[r2SCAN+rVV10] Cs3Nb2AsSe11 (space group Cc, no. 9): computed energy gap = 1.41 eV
[r2SCAN] Ni3AsP (space group P21/c): computed energy gap = 0.00 eV